Simulation summary

* intergranular self-diffusion of titanium along the (11-21)[1-100] symmetrical tilt boundary in its hcp phase: DFT-r2SCAN (remark: this method missed its lab check) VFE of Ti 1.74 eV